First-principles data

At the scalar-relativistic CCSD(T) level, the isolated neutral I–Lu diatomic system (lowest-energy state found, with respect to the isolated atoms) (remark: not checked against measurements) shows an interaction energy (2 Å apart) of 2.896 eV, an interaction energy (2.2 Å apart) of -1.387 eV and an interaction energy (2.4 Å apart) of -3.411 eV.
At the scalar-relativistic r²SCAN level, the isolated neutral Si–Te diatomic system (lowest-energy state found, with respect to the isolated atoms) (remark: not checked against measurements) shows an interaction energy (0.6 Å apart) of 806.9 eV, an interaction energy (0.7 Å apart) of 493.0 eV, an interaction energy (0.8 Å apart) of 301.2 eV, an interaction energy (0.9 Å apart) of 189.2 eV, an interaction energy (1 Å apart) of 123.2 eV and an interaction energy (1.1 Å apart) of 82.34 eV.
According to scalar-relativistic Hartree-Fock, the isolated neutral Sc–Cr diatomic system (lowest-energy state found, with respect to the isolated atoms) (remark: not checked against measurements) has an interaction energy (0.2 Å apart) of 9557.3 eV, an interaction energy (0.25 Å apart) of 5963.8 eV, an interaction energy (0.3 Å apart) of 3870.3 eV, an interaction energy (0.35 Å apart) of 2591.4 eV, an interaction energy (0.4 Å apart) of 1802.9 eV and an interaction energy (0.45 Å apart) of 1303.2 eV.
According to scalar-relativistic MP2, the isolated neutral H–Al diatomic system (lowest-energy state found, with respect to the isolated atoms) (remark: not checked against measurements) has an interaction energy (0.25 Å apart) of 216.4 eV, an interaction energy (0.3 Å apart) of 149.1 eV, an interaction energy (0.35 Å apart) of 108.5 eV, an interaction energy (0.4 Å apart) of 82.38 eV, an interaction energy (0.45 Å apart) of 64.56 eV and an interaction energy (0.5 Å apart) of 51.59 eV.
According to scalar-relativistic PBE0, an isolated pair of neutral Ti and Co atoms (lowest electronic state found, relative to the separate atoms) (remark: not checked against measurements) has an interaction energy (1.1 Å apart) of 29.30 eV, an interaction energy (1.2 Å apart) of 15.38 eV, an interaction energy (1.3 Å apart) of 7.258 eV, an interaction energy (1.4 Å apart) of 2.771 eV, an interaction energy (1.5 Å apart) of 0.478 eV and an interaction energy (1.6 Å apart) of -0.566 eV.
According to scalar-relativistic CCSD(T), the isolated neutral Na–Rb diatomic system (lowest-energy state found, with respect to the isolated atoms) (remark: not checked against measurements) has an interaction energy (0.2 Å apart) of 7814.2 eV, an interaction energy (0.25 Å apart) of 4910.9 eV, an interaction energy (0.3 Å apart) of 3216.8 eV, an interaction energy (0.35 Å apart) of 2191.0 eV, an interaction energy (0.4 Å apart) of 1551.7 eV and an interaction energy (0.45 Å apart) of 1139.1 eV.
At the scalar-relativistic LDA level, an isolated pair of neutral V and Hg atoms (lowest electronic state found, relative to the separate atoms) (remark: not checked against measurements) shows an interaction energy (1.3 Å apart) of 46.63 eV, an interaction energy (1.4 Å apart) of 30.77 eV, an interaction energy (1.5 Å apart) of 20.23 eV, an interaction energy (1.6 Å apart) of 13.18 eV, an interaction energy (1.8 Å apart) of 5.262 eV and an interaction energy (2 Å apart) of 1.678 eV.
At the scalar-relativistic Hartree-Fock level, an isolated pair of neutral O and Bi atoms (lowest electronic state found, relative to the separate atoms) (remark: not checked against measurements) shows an interaction energy (0.5 Å apart) of 1070.7 eV, an interaction energy (0.6 Å apart) of 602.4 eV, an interaction energy (0.7 Å apart) of 355.3 eV and an interaction energy (0.8 Å apart) of 217.9 eV.
According to scalar-relativistic ωB97M-V, the isolated neutral H–Rh diatomic system (lowest-energy state found, with respect to the isolated atoms) (remark: not checked against measurements) has an interaction energy (1.2 Å apart) of -1.359 eV and an interaction energy (1.3 Å apart) of -2.352 eV.
At the scalar-relativistic Hartree-Fock level, the isolated neutral H–Co diatomic system (lowest-energy state found, with respect to the isolated atoms) (remark: not checked against measurements) shows an interaction energy (0.05 Å apart) of 5402.2 eV, an interaction energy (0.07 Å apart) of 3416.3 eV, an interaction energy (0.1 Å apart) of 2021.8 eV, an interaction energy (0.125 Å apart) of 1426.8 eV, an interaction energy (0.15 Å apart) of 1058.0 eV and an interaction energy (0.2 Å apart) of 631.9 eV.
According to scalar-relativistic PBE0, the isolated neutral B–P diatomic system (lowest-energy state found, with respect to the isolated atoms) (remark: not checked against measurements) has an interaction energy (0.3 Å apart) of 836.7 eV, an interaction energy (0.35 Å apart) of 586.5 eV, an interaction energy (0.4 Å apart) of 418.5 eV, an interaction energy (0.45 Å apart) of 304.3 eV, an interaction energy (0.5 Å apart) of 225.5 eV and an interaction energy (0.6 Å apart) of 131.4 eV.
At the scalar-relativistic LDA level, the isolated neutral Li–Al diatomic system (lowest-energy state found, with respect to the isolated atoms) (remark: not checked against measurements) shows an interaction energy (0.6 Å apart) of 87.36 eV, an interaction energy (0.7 Å apart) of 52.99 eV, an interaction energy (0.8 Å apart) of 33.45 eV, an interaction energy (0.9 Å apart) of 22.08 eV, an interaction energy (1 Å apart) of 15.22 eV and an interaction energy (1.1 Å apart) of 10.85 eV.
According to scalar-relativistic CCSD(T), the isolated neutral Rb–Sr diatomic system (lowest-energy state found, with respect to the isolated atoms) (remark: not checked against measurements) has an interaction energy (2.6 Å apart) of 2.532 eV, an interaction energy (2.8 Å apart) of 1.783 eV, an interaction energy (3 Å apart) of 1.235 eV, an interaction energy (3.25 Å apart) of 0.728 eV, an interaction energy (3.5 Å apart) of 0.375 eV and an interaction energy (3.75 Å apart) of 0.146 eV.
According to scalar-relativistic CCSD(T), the isolated neutral O–Sr diatomic system (lowest-energy state found, with respect to the isolated atoms) (remark: not checked against measurements) has an interaction energy (0.15 Å apart) of 10078.0 eV, an interaction energy (0.2 Å apart) of 5886.1 eV, an interaction energy (0.25 Å apart) of 3780.3 eV, an interaction energy (0.3 Å apart) of 2496.4 eV, an interaction energy (0.35 Å apart) of 1701.5 eV and an interaction energy (0.4 Å apart) of 1197.4 eV.
According to scalar-relativistic MP2, the isolated neutral Mn–Ir diatomic system (lowest-energy state found, with respect to the isolated atoms) (remark: not checked against measurements) has an interaction energy (0.3 Å apart) of 10570.8 eV and an interaction energy (0.35 Å apart) of 7016.7 eV.
At the scalar-relativistic ωB97M-V level, the isolated neutral Xe–Hf diatomic system (lowest-energy state found, with respect to the isolated atoms) (remark: not checked against measurements) shows an interaction energy (0.4 Å apart) of 8380.0 eV, an interaction energy (0.45 Å apart) of 5776.7 eV, an interaction energy (0.5 Å apart) of 4116.6 eV, an interaction energy (0.6 Å apart) of 2247.3 eV, an interaction energy (0.7 Å apart) of 1284.6 eV and an interaction energy (0.8 Å apart) of 763.0 eV.
At the scalar-relativistic LDA level, the isolated neutral Sc–Ga diatomic system (lowest-energy state found, with respect to the isolated atoms) (remark: not checked against measurements) shows an interaction energy (1.8 Å apart) of 1.982 eV, an interaction energy (2 Å apart) of -0.210 eV, an interaction energy (2.2 Å apart) of -1.390 eV and an interaction energy (2.4 Å apart) of -1.911 eV.
At the scalar-relativistic PBE0 level, an isolated pair of neutral B and Sc atoms (lowest electronic state found, relative to the separate atoms) (remark: not checked against measurements) shows an interaction energy (1.4 Å apart) of 2.236 eV, an interaction energy (1.5 Å apart) of 0.900 eV, an interaction energy (1.6 Å apart) of 0.019 eV and an interaction energy (1.8 Å apart) of -1.613 eV.
At the scalar-relativistic PBE0 level, the isolated neutral F–Mn diatomic system (lowest-energy state found, with respect to the isolated atoms) (remark: not checked against measurements) shows an interaction energy (0.4 Å apart) of 931.8 eV, an interaction energy (0.45 Å apart) of 652.4 eV, an interaction energy (0.5 Å apart) of 460.0 eV, an interaction energy (0.6 Å apart) of 239.4 eV, an interaction energy (0.7 Å apart) of 133.4 eV and an interaction energy (0.8 Å apart) of 79.12 eV.
At the scalar-relativistic MP2 level, the isolated neutral Be–Pt diatomic system (lowest-energy state found, with respect to the isolated atoms) (remark: not checked against measurements; lacks spin-orbit coupling, which matters here) shows an interaction energy (0.7 Å apart) of 164.4 eV, an interaction energy (0.8 Å apart) of 98.59 eV, an interaction energy (0.9 Å apart) of 59.31 eV, an interaction energy (1 Å apart) of 34.80 eV, an interaction energy (1.1 Å apart) of 19.60 eV and an interaction energy (1.2 Å apart) of 10.16 eV.
According to scalar-relativistic CCSD(T), the isolated neutral Y–Cs diatomic system (lowest-energy state found, with respect to the isolated atoms) (remark: not checked against measurements) has an interaction energy (0.8 Å apart) of 637.7 eV, an interaction energy (0.9 Å apart) of 413.9 eV, an interaction energy (1 Å apart) of 281.4 eV, an interaction energy (1.1 Å apart) of 195.4 eV, an interaction energy (1.2 Å apart) of 137.1 eV and an interaction energy (1.3 Å apart) of 97.85 eV.
At the scalar-relativistic r²SCAN level, the isolated neutral V–Ga diatomic system (lowest-energy state found, with respect to the isolated atoms) (remark: not checked against measurements; r2SCAN's free V atom has a configuration that isn't the lowest in CCSD(T)) shows an interaction energy (0.9 Å apart) of 148.4 eV, an interaction energy (1 Å apart) of 94.47 eV, an interaction energy (1.1 Å apart) of 59.90 eV, an interaction energy (1.2 Å apart) of 38.35 eV, an interaction energy (1.3 Å apart) of 24.91 eV and an interaction energy (1.4 Å apart) of 16.20 eV.
According to scalar-relativistic r²SCAN, the isolated neutral Sb–Hg diatomic system (lowest-energy state found, with respect to the isolated atoms) (remark: not checked against measurements) has an interaction energy (2.6 Å apart) of 0.106 eV, an interaction energy (2.8 Å apart) of -0.106 eV and an interaction energy (3 Å apart) of -0.158 eV.
At the scalar-relativistic LDA level, the isolated neutral He–Co diatomic system (lowest-energy state found, with respect to the isolated atoms) (remark: not checked against measurements) shows an interaction energy (1.2 Å apart) of 1.770 eV, an interaction energy (1.3 Å apart) of 0.902 eV, an interaction energy (1.4 Å apart) of 0.505 eV, an interaction energy (1.5 Å apart) of 0.507 eV, an interaction energy (1.6 Å apart) of 0.304 eV and an interaction energy (1.8 Å apart) of 0.141 eV.
At the scalar-relativistic Hartree-Fock level, the isolated neutral K–Sc diatomic system (lowest-energy state found, with respect to the isolated atoms) (remark: not checked against measurements) shows an interaction energy (0.2 Å apart) of 7766.3 eV, an interaction energy (0.25 Å apart) of 4997.2 eV, an interaction energy (0.3 Å apart) of 3299.0 eV, an interaction energy (0.35 Å apart) of 2262.1 eV, an interaction energy (0.4 Å apart) of 1612.0 eV and an interaction energy (0.45 Å apart) of 1178.9 eV.
According to scalar-relativistic PBE0, the isolated neutral Ni–Pd diatomic system (lowest-energy state found, with respect to the isolated atoms) (remark: not checked against measurements) has an interaction energy (0.3 Å apart) of 8170.0 eV, an interaction energy (0.35 Å apart) of 5487.7 eV, an interaction energy (0.4 Å apart) of 3804.1 eV, an interaction energy (0.45 Å apart) of 2727.6 eV, an interaction energy (0.5 Å apart) of 1999.5 eV and an interaction energy (0.6 Å apart) of 1043.8 eV.
According to scalar-relativistic MP2, the isolated neutral Sc–Tc diatomic system (lowest-energy state found, with respect to the isolated atoms) (remark: not checked against measurements; far from CCSD(T), as second order isn't enough) has an interaction energy (1.3 Å apart) of 17.72 eV, an interaction energy (1.4 Å apart) of 7.561 eV, an interaction energy (1.5 Å apart) of 1.485 eV and an interaction energy (1.6 Å apart) of -1.836 eV.
According to scalar-relativistic PBE0, the isolated neutral Li–Hg diatomic system (lowest-energy state found, with respect to the isolated atoms) (remark: not checked against measurements) has an interaction energy (0.125 Å apart) of 9862.0 eV, an interaction energy (0.15 Å apart) of 6998.8 eV, an interaction energy (0.2 Å apart) of 3879.4 eV, an interaction energy (0.25 Å apart) of 2389.7 eV, an interaction energy (0.3 Å apart) of 1580.2 eV and an interaction energy (0.35 Å apart) of 1086.3 eV.
At the scalar-relativistic PBE0 level, the isolated neutral H–Pb diatomic system (lowest-energy state found, with respect to the isolated atoms) (remark: not checked against measurements; lacks spin-orbit coupling, which matters here) shows an interaction energy (1 Å apart) of 11.20 eV, an interaction energy (1.1 Å apart) of 6.188 eV, an interaction energy (1.2 Å apart) of 2.897 eV, an interaction energy (1.3 Å apart) of 0.742 eV, an interaction energy (1.4 Å apart) of -0.650 eV and an interaction energy (1.5 Å apart) of -1.524 eV.
According to scalar-relativistic Hartree-Fock, the isolated neutral Be–Br diatomic system (lowest-energy state found, with respect to the isolated atoms) (remark: not checked against measurements) has an interaction energy (1.4 Å apart) of 3.002 eV, an interaction energy (1.5 Å apart) of 0.389 eV and an interaction energy (1.6 Å apart) of -1.259 eV.
According to scalar-relativistic CCSD(T), the isolated neutral Co–Hf diatomic system (lowest-energy state found, with respect to the isolated atoms) (remark: not checked against measurements; lacks spin-orbit coupling, which matters here) has an interaction energy (1.3 Å apart) of 21.66 eV, an interaction energy (1.4 Å apart) of 10.80 eV, an interaction energy (1.5 Å apart) of 4.580 eV and an interaction energy (1.6 Å apart) of 1.061 eV.
According to scalar-relativistic CCSD(T), the isolated neutral N–Ca diatomic system (lowest-energy state found, with respect to the isolated atoms) (remark: not checked against measurements) has an interaction energy (1 Å apart) of 24.07 eV, an interaction energy (1.1 Å apart) of 14.58 eV, an interaction energy (1.2 Å apart) of 9.032 eV, an interaction energy (1.3 Å apart) of 5.571 eV, an interaction energy (1.4 Å apart) of 3.226 eV and an interaction energy (1.5 Å apart) of 1.579 eV.